Calculated properties

Q: What does r²SCAN give for AsBiCa2OSr2 (I4mm, no. 107) (biaxial ε∥ = +3%, (110) plane) (remark: doubtful)?
A: The hole effective mass (harmonic mean over directions) is 0.316 mₑ.